At the SevenNet-l3i5 (machine-learned potential) level, RbAgGeF$_6$ in P3m1 shows a lowest optical phonon at the zone centre (negative if imaginary) of -75.82 cm⁻¹.
According to GFN1-xTB (tight binding), ordered Sn$_{0.0625}$Ge$_{0.0625}$Si$_{0.875}$ in P-42m has a lowest optical phonon at the zone centre (negative if imaginary) of 68.22 cm⁻¹.